Simulation summary

Task: estimate the result of a mean-field microkinetic model on RPBE//rev-vdW-DF2 (worse than guessing on published processes) for thermal ALD of W on W(110) from WH2Cp2, then N2O (doses: 10 Pa for 2 s then 100 Pa for 10 s, with 5 s purges) (remark: this model missed its lab check; the precursor already loosens a ligand as it lands; the model has no sink for the precursor's carbon, so any that stays limits growth; saturation is unsure, as dense layers rebuild the surface; self-limited growth, with solid W17O47 favoured).
Answer: net per-cycle W growth at 200 °C 1.5 atoms/nm² and net per-cycle W growth at 300 °C 1.5 atoms/nm²